{"formula": "unpassivated (0001) face of hexagonal La2O3", "case": "ordered monolayer of the sulfonic acid C18H38O3S (R-SO3H → RSO3* + H*, R = octadecyl, H* on a surface anion), 3.74 molecules per nm², 2 per cell", "xc": "rev-vdW-DF2", "remark": "this kind of calculation missed its lab check; includes a rearrangement of the surface", "film thickness from the topmost atom of the uncoated substrate to the topmost atom of the monolayer, ignoring hydrogen [Å]": 18.2}
{"formula": "bare Ta(110) surface", "case": "ordered monolayer of the alkyne C12H5F17 (R-C≡CH → RCC* + ½ H2, R = 1H,1H,2H,2H-perfluorodecyl), 3.72 molecules per nm², 2 per cell", "xc": "rev-vdW-DF2", "remark": "this kind of calculation missed its lab check", "film thickness from the topmost atom of the uncoated substrate to the topmost atom of the monolayer, ignoring hydrogen [Å]": 14.8}